When a thin (001)-oriented layer of HfZr2Rh3 (thickness t ≈ 15 Å (ordered-cell indices), Co substitution at the outermost Rh sites) is calculated with HISS, the theoretical band gap is 0.0 eV.

When FeCo5(10-10) in P-3m1, no. 164 (6.8-Å-thick slab) is calculated with r2SCAN, the theoretical band gap is 0.0 eV.

We ran HSE06 on YRhNiB2C in I-4m2, no. 119 and found that its theoretical band gap is 0.0 eV.

We ran BEEF-vdW on Ti2Cu3Al(100) in Cmmm, no. 65 (6.2-Å-thick slab) and found that its theoretical band gap is 0.0 eV.

We ran HSE12 on a thin (110)-oriented layer of Cd2ZnSe3 (~8 Å thick ({21-30} of the parent hexagonal lattice), outermost Se replaced by S) and found that its theoretical band gap is 3.0 eV.

When a thin (110)-oriented layer of TiTaMoIr (thickness t ≈ 9 Å) is calculated with HISS+SOC, the theoretical band gap is 0.0 eV.

We ran HSE06 on Au3Sb2 in Ibam, no. 72 and found that its theoretical band gap is 0.0 eV.

When PbB2Se4(100) in I422, no. 97 (14.8-Å-thick slab) is calculated with HSE06, the theoretical band gap is 2.3 eV.

When Sc2NiAl4Ge2 in I4/mmm, no. 139 is calculated with HSEsol, the theoretical band gap is 0.0 eV.

We ran HSE06 on RhNiCuZn(110) in F-43m, no. 216 (6.1-Å-thick slab) and found that its theoretical band gap is 0.0 eV.

When a 2D sheet of CaSb2O4 in C2/m, no. 12 (2 layers thick) is calculated with HISS, the theoretical band gap is 4.1 eV.

We ran HSE06 on Hf2N2Se in Immm, no. 71 and found that its theoretical band gap is 2.9 eV.

When Pd6Pt2Zn3Cd in I4mm, no. 107 is calculated with r2SCAN+SOC, the theoretical band gap is 0.0 eV.

We ran HSE12s on BaPdGe2(10-10) in R-3m, no. 166 (12.4-Å-thick slab) and found that its theoretical band gap is 0.0 eV.

When YCu4 in I4/mmm, no. 139 is calculated with HSE06, the theoretical band gap is 0.0 eV.

When BaSrAg2Sb2Se6 in Pm, no. 6 is calculated with N12-SX, the theoretical band gap is 1.4 eV.

We ran r2SCAN+SOC on CuInGa3 in P21/m, no. 11 and found that its theoretical band gap is 0.0 eV.

When BaRh2B2 in I4/mmm, no. 139 is calculated with HSE06, the theoretical band gap is 0.0 eV.

When Nb4Ru5Zn(110) in P4/mmm, no. 123 (6.7-Å-thick slab) is calculated with PBEsol, the theoretical band gap is 0.0 eV.

We ran r2SCAN+SOC on AuInTe2(001) in I-42m, no. 121 (13.8-Å-thick slab) and found that its theoretical band gap is 1.5 eV.

When a (110) film of V2MoMn (about 8 Å thick, with Hf for the outermost Mn) is calculated with PBEsol+DMFT, the theoretical band gap is 0.0 eV.

When IrIn2(110) in Fm-3m, no. 225 (4.5-Å-thick slab) is calculated with r2SCAN, the theoretical band gap is 0.0 eV.

We ran PBEsol on Fe4As4Te3Se in P1 and found that its theoretical band gap is 0.5 eV.

We ran r2SCAN on Zr2TiNbN4 in P4mm, no. 99 and found that its theoretical band gap is 0.0 eV.